Calculated properties

1. Ti$_{2}$Sn [P6$_{3}$/mmc]: PBEsol+DMFT at 600 K with a fixed double counting, paramagnetic energy gap from paramagnetic DMFT 0.0 eV, largest equal-time local moment ⟨m_z²⟩^(1/2) from dynamical mean-field theory (DMFT) 1.70 μB, DMFT long-time local moment along one axis in the paramagnetic state, maximum over sites 0.20 μB
2. Sr$_{3}$Ta$_{4}$O$_{12}$ [Im$\bar{3}$]: r2SCAN, harmonic r2SCAN-calculated lowest optical vibrational frequency at Γ (minus sign for imaginary modes) 52 cm^-1, r2SCAN maximum zone-center phonon frequency without the nonanalytic correction 800 cm^-1, r2SCAN frequency of the softest cell-doubling mode (imaginary shown as negative) 57 cm^-1, softest unstable phonon frequency calculated with the r2SCAN functional (negative, or 0 if there is none) 0 cm^-1, highest r2SCAN phonon frequency 865 cm^-1, centre of gravity of the r²SCAN vibrational density of states 323 cm^-1